* YTaSi$_{2}$ (010) (Pmc2$_{1}$), slab thickness = 15.9 Å: DFT-PBE (remark: doubtful: it includes the strain energy of another functional's geometry) surface energy per unit area 1.50 J/m²
* MgCdZnO$_{3}$ (P3m1), N substitutional on O (site 5 of 6), sublattice concentration 1/18: DFT-PBE (remark: doubtful: it includes the strain energy of another functional's geometry) energy of substitution 4.61 eV
* Al2AsPO8 (I-4), neutral O interstitial, 24-atom cell, from the pure elements: DFT (r2SCAN) (remark: doubtful: it includes the strain energy of another functional's geometry) energy of formation 1.96 eV
* Mg$_{4}$CdSe$_{5}$ (11-20) (R3m), slab thickness = 6.4 Å: LAK calculated minimum vertical band gap 2.892 eV
* TaNbWC3 (Imm2): WC density of states within about 0.2 eV of the Fermi energy 0.398 states/eV per atom
* TiSe (Pnma): DFT-PBEsol density of states within about 0.2 eV of the Fermi energy 0.541 states/eV per atom
* Ge2Bi2Te5 (Cm): DFT (r2SCAN) (remark: doubtful: the k-mesh, or the interpolation on it, may be too coarse) calculated VBM–CBM gap 0.37 eV
* PdNiGe (Amm2): MACE-MPA-0 (machine-learned potential) modulus of rigidity (Hill average) 42.36 GPa, Hill-averaged Young's modulus 116.3 GPa, Poisson's ratio (Hill) 0.372, polycrystalline longitudinal sound velocity 4.696 km/s, polycrystalline shear wave velocity 2.119 km/s, Debye temperature derived from elastic moduli 295.5 K
* NiGa$_{2}$S$_{4}$, atomically thin sheet: DFT (r2SCAN) E$_{vac}$ − E$_{CBM}$ 3.84 eV
* AuAg$_{3}$ (P6$_{3}$/mmc), Pd substitutional on Au, sublattice concentration 1/6: DFT-PBEsol unit-cell edge length a 5.707 Å, c 4.709 Å, average of the 12 shortest interatomic distances from the doping site 2.847 Å, relative variation of the volume per atom -0.664 %
* NaTl-type LiZn (111) (Fd-3m), slab thickness = 10.7 Å: DFT (LDA) density of states within about 0.2 eV of the Fermi energy 0.377 states/eV per atom
* AgP$_{2}$ (P2$_{1}$/c): DFT-PBEsol calculated VBM–CBM gap 0.55 eV
* AgSnSe$_{2}$ (R-3m), In substitutional on Sn, sublattice concentration 1/7: PET-OMat-S (machine-learned potential) energy of substitution -0.22 eV
* Sc4AlN5 (C2/m): DFT-PBE calculated VBM–CBM gap 0.19 eV
* InGaAlP$_{3}$ (010) (Imm2), slab thickness = 6.0 Å: HSE06@PBE E$_{vac}$ − E$_{CBM}$ 4.65 eV
* trigonal Te (P3121), (0001) surface, 15.9 Å film: DFT-PBEsol surface energy per unit area 0.48 J/m²
* Ge2Si3 (C2/m), (100) surface, 9.8 Å film, hydrogen-capped: DFT-PBE E$_{vac}$ − E$_{CBM}$ 3.36 eV
* VSe$_{2}$ (P-3m1): PBE+D3(BJ) unit-cell edge length a 3.302 Å, c 5.973 Å, crystallographic density D$_{x}$ 6.149 g cm⁻³, average nearest-neighbor distance 2.473 Å, mean interlayer spacing ⟨d⟩ 5.973 Å [observed: a = 3.355, c = 6.134 Å (CdI2 type)]
* ZrHfTi$_{2}$O$_{8}$ (C222): DFT-PBE (remark: doubtful) electron band mass 0.81 m₀
* Al$_{2}$Cu (110) (Pmmm), slab thickness = 4.3 Å: MS2 density of states within about 0.2 eV of the Fermi energy 0.486 states/eV per atom
* CeB$_{6}$ (111) (Pm-3m), slab thickness = 4.7 Å: DFT-PBEsol magnetization M 0.07 μ_B/atom
* Co$_{3}$ZnSi$_{5}$ (11-20) (P3m1), slab thickness = 5.7 Å: DFT-PBE vacuum work function 4.74 eV
* Rh$_{5}$Ga$_{2}$As (Pbam): DFT-PBEsol unit-cell edge length a 5.385 Å, b-axis lattice constant 10.13 Å, c 4.024 Å
* LaMg$_{4}$Si$_{3}$ (P4/mmm): PBE+D3(BJ) density of states within about 0.4 eV of the Fermi energy 0.285 states/eV per atom